Computed values

With PBEsol, we obtain for a neutral Si vacancy in inverse Heusler Mn2RuSi (space group F-43m) (32-atom cell) (remark: doubtful) an electronic density of states near the Fermi level (within about 0.4 eV) of 0.623 states/eV per atom, a DOS spin polarization near EF of 75.68 %, a cell spin magnetic moment of 12.34 Bohr magnetons and a maximum local spin moment of 2.791 Bohr magnetons.